Computed values

Compound & Symmetry & Case & Functional & Result \\
\hline
GaAlAsP & No. 25 & (010) plane strained biaxially by +1.2% & r2SCAN+rVV10 & calculated band gap 1.65 eV \\
Ta$_{2}$LiKO$_{6}$ & No. 155 & - & SevenNet-l3i5 (machine-learned potential) & volume 12.4 Å³ per atom \\